[HSE06 ΔSCF] SiO2/Si(111), O atom (bonded to 2 Si at 1.60 to 1.75 Å with an angle of 116°; 2.3 Å from the defect's centre; 1.0 Å into the amorphous SiO2 from the interface) at interstitial H (charge -1; 0.6 Å into the amorphous SiO2 from the interface) in a stack (remark: atoms' shifts narrowly missed their lab check; one small model of the interface): ΔBE(O 1s) vs. the interior mean of defect-free amorphous SiO2 = -2.44 eV
[HSE06 ΔSCF on r2SCAN geometries] In2O3 in the amorphous phase, O atom (neighbours In at 2.16 Å (which has 5 O), In at 2.20 Å (5 O), In at 2.22 Å (5 O), In at 2.28 Å (6 O); 2.6 Å from the defect) at an O vacancy (charge +2; the missing O was bonded to 3 In; nearest metals In at 2.2 Å, In at 2.6 Å, In at 2.7 Å, In at 3.4 Å and In at 3.7 Å) (remark: not checked against measurements; a learned potential made the glass; includes a lasting rearrangement of the glass; without the cell's charged background, about 0.2 eV higher per unit of positive charge): E_B(O 1s) − ⟨E_B(O 1s, defect-free film)⟩ = 0.88 eV
[PBEsol ΔSCF on r2SCAN+rVV10 geometries] α-cristobalite SiO2(101) slab with single (Q3) silanols at a coverage of 4.9 nm⁻², O atom (in Cl3H2HfO3Sn; bonded to Sn and Hf; accepting an H bond from O) of the adsorbed product of the step Sn-O-H* + HfCl4 → Sn-O-HfCl3* + HCl (earlier: SnCl4 binds at O-H and loses Cl as HCl, then H2O replaces the grafted group's Cl with OH, releasing HCl (three times)), 0.61 nm⁻² coverage (remark: not checked against measurements; the product may have lower forms): shift in O 1s core ionisation energy relative to oxygen attached to 2 H in H2O gas = -3.08 eV
[LAK ΔSCF on r2SCAN geometries] amorphous oxide of In and Ga in the atomic ratio 1:1, O atom (of a hydroxyl; neighbours Ga at 1.96 Å (which has 5 O), In at 2.09 Å (6 O); H at 1.008 Å; 1.01 Å from the defect) at interstitial H (charge +1; as a hydroxyl; nearest metals Ga at 2.5 Å, Ga at 2.7 Å, In at 2.7 Å, In at 2.7 Å and Ga at 2.8 Å) (remark: a learned potential made the glass; without the cell's charged background, about 0.2 eV higher per unit of positive charge): E_B(O 1s) − ⟨E_B(O 1s, defect-free film)⟩ = 1.24 eV
[HSE06 ΔSCF on r2SCAN geometries] low-density amorphous structure of InGaZnO4 at 5.53 grams per cubic centimetre, O atom (neighbours Ga at 1.85 Å (which has 4 O), Zn at 1.92 Å (4 O), In at 2.14 Å (5 O), Zn at 2.42 Å (3 O); 2.54 Å from the defect) at an O vacancy (charge 0; the missing O was bonded to 1 Ga and 2 Zn; nearest metals Zn at 1.7 Å, Ga at 1.9 Å, Zn at 2.5 Å, Zn at 3.3 Å and Ga at 3.8 Å) (remark: not checked against measurements; a learned potential made the glass; it may ionize in a larger cell): E_B(O 1s) − ⟨E_B(O 1s, defect-free film)⟩ = 0.20 eV
[HSE06 ΔSCF on r2SCAN+rVV10 geometries] (2×1)-reconstructed Si(100) surface with one Si–NH2 and one Si–H per dimer, all Si–NH2 on the same side of the row, O atom (bonded to 2 Si of the surface) of reacted H2O2 (split into H2O (with no bond to the surface) and O (on Si)), 0.85 nm⁻² coverage (remark: not checked against measurements; other products may be lower): O 1s core-electron binding energy shift (ΔCEBE) from the O with bonded neighbours H and O in H2O2 vapour = -5.43 eV
[HSE06 ΔSCF on r2SCAN+rVV10 geometries] clean MgO(100) surface, O atom (bonded to H and C, and to Mg of the surface) of intact adsorbed HCOOH, 0.71 nm⁻² coverage (remark: not checked against measurements; at best metastable, as a reacted form is lower): O 1s CLS vs. gaseous HCOOH (O site bonded to H and C) = -3.61 eV
[r2SCAN ΔSCF] amorphous In-Ga-Zn oxide (In:Ga:Zn = 2:1:1), O atom (neighbours Zn at 1.99 Å (which has 4 O), In at 2.06 Å (5 O), In at 2.18 Å (6 O); 2.84 Å from the defect) at an O vacancy holding one H (charge -1; as H on metal; the missing O was bonded to 2 In and 2 Zn; nearest metals Zn at 1.5 Å, In at 2.1 Å, In at 2.2 Å, Zn at 2.4 Å and In at 3.4 Å) (remark: not checked against measurements; a learned potential made the glass; it may ionize in a larger cell; metals trap two of the electrons, and in HSE06 such forms are almost never as stable as charge +1; without the cell's charged background, about 0.2 eV higher per unit of positive charge): E_B(O 1s) − ⟨E_B(O 1s, defect-free film)⟩ = -0.87 eV